Q: What does r2SCAN+D4 give for CsV3TeSe2 (space group P2_1/m, no. 11)?
A: The average volume per atom is 26.6 Å^3/atom.

Task: estimate the r2SCAN+U result for Mn2MoO6 (space group P4_2/mnm, no. 136).
Answer: average volume per atom 10.3 Å^3/atom